* O8 W2 Zr1 in P-3m1, trigonal: r2SCAN+rVV10 crystallographic density Dx 5.86 g/cm3, decomposition energy ΔEd (compound minus competing phases) 82 meV/atom, cohesive energy per atom 6.79 eV atom⁻¹; vs observed: O8 W2 Zr1 (P213): density = 5.08 g/cm³
* Ca1 O3 Se1 in P21/c, monoclinic, ion: Cu, by: interstitial, directions: 1: r2SCAN (on a learned potential's structures, which DFT didn't relax again where its forces were small, with any size correction from that potential's own relaxations) (remark: here with no correction for the supercell's size) diffusion barrier of interstitial copper along the most favourable path 0.621 eV
* O8 Sn3 Ti1 in Immm, orthorhombic: HSE06 computed minimum direct energy gap 3.57 eV
* Hf2 Ni3 Si1 in R-3m, rhombohedral: r2SCAN compression modulus 193 GPa
* Dy1 O6 Sb1 Ti1 in P312, trigonal, substitutional Al on the Ti site: the study of a defect in HSE06 (with r2SCAN's lattice and size correction) (remark: 4f levels left out) EC − ED (HSE06) 4.02 eV, HSE06 defect acceptor level above the VBM 0.91 eV, HSE06 depth of the defect's deepest level from the nearer band edge 0.91 eV
* yavapaiite-type BaGe(PO4)2: an estimate of Ce³⁺'s light (r2SCAN+U ΔSCF and a learned potential's force constants) estimated Stokes shift for trivalent cerium 0.06 eV, est. emission FWHM per band (Ce³⁺ doublet, 300 K) 98 meV
* In1 O9 Ta3 in C2/c, monoclinic: r2SCAN ε∞ (r2SCAN) 2.91
* Ir1 Ti1 Zr1 in Pnma, orthorhombic, (111) surface: r2SCAN γ_surf 2.18 J m⁻²